derived from the filling of voids (a learned potential's choice of filling) predicts that murdochite-type Ni6MnO8 has a Li insertion capacity of 49 mAh/g.

r²SCAN gives MgV3O9 in C2/c a Li insertion capacity of 41 mAh/g.

r2SCAN+U predicts that orthorhombic perovskite CaVO3 has a Li insertion capacity of 184 mAh/g.

r2SCAN+U gives CaNi4O8 in R-3m a Li insertion capacity of 129 mAh/g.

r2SCAN+U gives scheelite-type barium molybdate in I41/a a Li insertion capacity of 88 mAh/g.

r2SCAN+U gives Magnéli phase V7O13 a Li insertion capacity of 24 mAh/g.

r²SCAN predicts that KU3O9 in P6/mmm has a Li insertion capacity of 30 mAh/g.

r²SCAN gives K3U2O7 in I4/mmm a Li insertion capacity of 38 mAh/g.